tetragonal In2AlNSb2 in I-4m2 was studied in r2SCAN, where its E_form equals 0.05 eV per atom. Nb5WSn2 in P-4m2 was studied in PBEsol (remark: doubtful), where its phonon-limited basal-plane resistivity at 300 K equals 149.4 μΩ-cm, its c-axis electron-phonon resistivity at 300 K equals 184.8 μΩ-cm, its electron-phonon coupling parameter equals 1.133 and its conduction-electron mean free path at 300 K equals 1.119 nm.